Calculations on a substitutional nitrogen impurity at the oxygen site in monoclinic ZrO2 (space group P2_1/c) (-1 charged defect at the triply coordinated oxygen position) with r²SCAN yield a nearest-neighbor N–Zr distance of 2.00 Å, a radial force constant of the shortest N–Zr pair of 11.4 eV/Å², a separation of nitrogen from its 2nd nearest neighbouring zirconium atom of 2.02 Å, a radial N–Zr force constant kr (2nd closest neighbouring Zr atom) of 9.6 eV/Å², an interatomic distance r(N–Zr) to the 3rd closest Zr atom of 2.10 Å and a N–Zr bond-stretching force constant k (3rd closest Zr atom) of 6.0 eV/Å².